DFT results

At the PBEsol+DMFT level, tetragonal AlMn2Zn (P4/mmm) shows a largest persistent d-electron local moment in the paramagnet of 2.868 μB and a maximum equal-time d-shell moment of 3.174 μB.
At the HSE06 hybrid DFT level, a (001)-oriented film of Ge2MoSi4Ti2 (~13 Å thick, indexed on the ordered crystal's axes, outermost Si replaced by Pt) shows a DOS near EF (about ±0.2 eV) of 0.476 states/eV per atom.
According to r2SCAN+SOC, the (110) surface of HfFeIrGa (F-43m) (4.3 Å film) has a γ_surf of 1.8 J m-2.
According to AM05, TaWAl6 (Cmmm) has a DOS near EF (about ±0.4 eV) of 0.383 states/eV per atom.
According to HISS, Ti3SnC (Cmcm) has a DOS near EF (about ±0.4 eV) of 0.456 states/eV per atom.
At the PET-OMat-S (machine-learned potential) level, a neutral Zr-site vacancy in cubic AgInZr6 (Pm-3) (vs. pure elements, 32 atoms/cell) shows a formation energy E_f of 2.1 eV.
At the MGGAC level, the (100) surface of BeCN2 (I-4m2) (8.9 Å film) shows a calculated minimum vertical band gap of 5.255 eV.
According to HSE06 hybrid DFT, the hexagonal GdPdTl (10-10) surface (P-62m) (film thickness 20.0 Å) has an electron work function of 3.4 eV.